LC-ωPBE-D3(BJ)/SMD//B3LYP-D4 predicts that Si–H bond cleavage in SiH2(SiH3)-H (Si cluster model) by H2O in aqueous solution (direct mechanism in pure water, no adduct, 3 extra explicit H2O) (remark: this method missed its lab check) has a ΔG‡ at 25 °C (maximum rise in G from the reactants or any prior minimum) of 127.1 kJ/mol and a per-bond log10 TST rate (rate in s⁻¹) in water alone at T = 25 °C of -9.5.

r2SCAN-D4/SMD//B3LYP-D4 predicts that hydrolysis of the Ge–Si bond in the SiGe cluster model Ge(SiH3)F2-SiH3 by H2O in aqueous solution (associative reaction in pure water with 3 more waters included explicitly, alternative to the lowest route found) (remark: this method missed its lab check; ωB97M-V's barriers for Ge and SiGe are far above those from measured etch rates) has a ΔG‡ at 25 °C (maximum rise in G from the reactants or any prior minimum) of 150.1 kJ/mol.